DFT results

TiW2MnFe5Al3 [I-4m2] by r²SCAN -> density ρ 9.46 g cm⁻³, decomposition energy (negative if stable) 34 meV per atom, cohesion energy 5.02 eV per atom
NaCu3Ti4O12 [No. 65] by r²SCAN -> density ρ 4.73 g cm⁻³, decomposition energy (negative if stable) 84 meV per atom, cohesion energy 5.58 eV per atom, DOS(EF) 0.07 per eV per atom